InN (P63/mmc) was studied in HSE, where its theoretical band gap equals 0.42 eV. When InN (P63mc) is measured, the band gap is 0.7 eV (approximate).
trigonal ordered ZnS$_{0.5}$Se$_{0.25}$Te$_{0.25}$ (P3m1) was studied in PET-OMat-S (machine-learned potential) (remark: without LO-TO splitting), where its top optical phonon equals 309 cm⁻¹.
Within GGA-PBE, rhombohedral InCo$_{3}$BiS$_{2}$ (R$\bar{3}$m) (biaxial ε$_{∥}$ = +3%, (0001) plane) is found to have a density of states within about 0.2 eV of the Fermi level of 0.483 states/eV per atom, a spin polarisation near the Fermi level of 31.18 % and a largest spin moment on one atom of 0.327 μB.
Within AM05, rhombohedral MnZrO$_{3}$ (R$\bar{3}$) is found to have a largest spin moment on one atom of 4.375 μB.